Calculated properties

Task: estimate the HSE06 result for Re incorporated on the Ti sublattice in ecandrewsite (ZnTiO3) (1 in every 8 substituted).
Answer: lattice constant a 5.083 angstrom, lattice parameter c 13.96 angstrom, mean dopant-site bond length (CN = 6) 2.020 angstrom and ΔV/V (per-atom volumes) 0.950 %